Calculated properties

## Sn3Ge3Si2 in R3m
GGA-PBEsol results
N(E) within ~0.2 eV of EF: 0.180 states/eV per atom

## tetragonal SnMnIn in P4/nmm, no. 129
PBEsol+SOC results
N(E) within ~0.2 eV of EF: 0.637 states/eV per atom
largest atomic spin magnetic moment: 3.334 Bohr magnetons
maximum magnitude of the site-projected orbital moment: 0.036 Bohr magnetons

## Ti3In in I4/mmm, +2% uniaxial strain along [001], other dimensions held
HSE results
N(E) within ~0.2 eV of EF: 0.543 states/eV per atom
avg. Fermi velocity vF: 4.008 10⁵ m/s
strain-induced change in total energy: 4.625 meV atom⁻¹
uniaxial normal stress (compression negative): 4.177 GPa

## orthorhombic In3Ta5 in Cmmm, no. 65
HSE results
N(E) within ~0.2 eV of EF: 0.422 states/eV per atom

## YCuTl5 in P4/mmm
HSE results
N(E) within ~0.2 eV of EF: 0.410 states/eV per atom
Hill-averaged shear modulus GH: 11.81 GPa
VRH-averaged elastic modulus E: 32.74 GPa
elastic constant C11: 63.70 GPa
elastic constant C12: 32.10 GPa
elastic constant C13: 42.42 GPa

## orthorhombic V5Ge in Cmmm, no. 65, under 15 GPa
r²SCAN results
N(E) within ~0.2 eV of EF: 0.776 states/eV per atom

## tetragonal HfMgSb in P4/nmm, no. 129
rSCAN results
N(E) within ~0.2 eV of EF: 0.295 states/eV per atom

## hexagonal ordered Ti3Ge0.5Si0.5 in P-6m2, no. 187
OFR2 results
N(E) within ~0.2 eV of EF: 0.870 states/eV per atom

## Sc2ZnAl in Pmma
DFT-LDA results
N(E) within ~0.2 eV of EF: 0.714 states/eV per atom

## Sr4CuAu in P4/mmm
r²SCAN results
N(E) within ~0.2 eV of EF: 1.095 states/eV per atom
unscreened plasma energy averaged over polarisation directions: 3.291 eV
free-carrier plasma energy in the ab plane: 3.224 eV
c-axis unscreened plasma energy: 3.421 eV
direction-averaged resistivity scaling figure of merit (ρ0λ): 18.31 10⁻¹⁶ Ω m²
basal-plane resistivity scaling figure of merit (ρ0λ): 19.09 10⁻¹⁶ Ω m²

## cubic SnAlY6C2 in Fm-3m, no. 225
r²SCAN+SOC results
N(E) within ~0.2 eV of EF: 0.283 states/eV per atom

## tetragonal Al3Cu3NbMo in P4mm, no. 99
GGA-PBEsol results
N(E) within ~0.2 eV of EF: 0.654 states/eV per atom
Hill-averaged shear modulus GH: 66.16 GPa
VRH-averaged elastic modulus E: 173.4 GPa
elastic constant C11: 203.2 GPa
elastic constant C12: 147.7 GPa
elastic constant C13: 115.4 GPa

## tetragonal AlPtPd2 in P4/mmm, no. 123
PBEsol+SOC results
N(E) within ~0.2 eV of EF: 0.554 states/eV per atom
avg. Fermi velocity vF: 5.101 10⁵ m/s

## trigonal CuNiSb2 in P-3m1, no. 164
DFT-LDA results
N(E) within ~0.2 eV of EF: 0.370 states/eV per atom
avg. Fermi velocity vF: 7.451 10⁵ m/s

## trigonal Ta2Si3C5 in P3m1, no. 156, -2.25% [0001] uniaxial strain
r²SCAN results
N(E) within ~0.2 eV of EF: 0.262 states/eV per atom
strain-induced change in total energy: 6.738 meV atom⁻¹
uniaxial normal stress (compression negative): -8.124 GPa

## monoclinic Al3Zn in C2/m, no. 12
BLYP results
N(E) within ~0.2 eV of EF: 0.394 states/eV per atom
avg. Fermi velocity vF: 12.44 10⁵ m/s